## Ru at the Σ5 (210)[001] symmetric tilt grain boundary in fcc Ir, 1.21 solute atoms per nm²
RPBE results
remark: the same calculation in r2SCAN missed its lab check; the solute's site lies off the boundary plane
segregation energy from its most stable site in bulk Ir (negative if bound) (most stable site): -0.01 eV